Calculated properties

Ca3IrAl3Si2 (P-62m), (10-10) surface, 17.8 Å film
functional: HISS+SOC
work function φ: 2.9 eV

Nb₂W₂Mo₃ (C2/m, monoclinic)
functional: PET-OMat-S (machine-learned potential)
remark: without LO-TO splitting
highest optical phonon frequency at Γ: 265 1/cm